First-principles data

compound  space group  functional  remark  formation enthalpy [eV/atom]
Au4InGaAl2S8  Amm2  WC  doubtful: it includes the strain energy of another functional's geometry  -0.43
Ba2Ir4In3Ga  P-4m2  PBEsol  -  -0.22
ZrCuAl  P-62m  LDA  doubtful: it includes the strain energy of another functional's geometry  -0.46
ZrRuSb  P31m  r²SCAN  -  -0.64
HfZrNbN3  P3m1  PET-OMat-S (machine-learned potential)  -  -1.54
SrCaSn2O6  P4/mmm  PBEsol  -  -2.25
ScAgLi2  Fm-3m  LDA  -  0.00
Cs2IrBr5  P4/mmm  PBEsol  -  -1.15
HfTa2VS8  P2/m  vdW-DF2  doubtful: it includes the strain energy of another functional's geometry  -1.22
rocksalt ScBi  Fm-3m  r²SCAN  -  -0.86
Zr4S2Se5Te  P3m1  r2SCAN+D3(BJ)  -  -1.58
InPS  C2/m  rev-vdW-DF2  -  -0.28